Q: What does hybrid DFT (HSE06) give for AgMg2InS4 in Cm?
A: The computed smallest direct band-gap energy E_g,dir is 1.75 eV.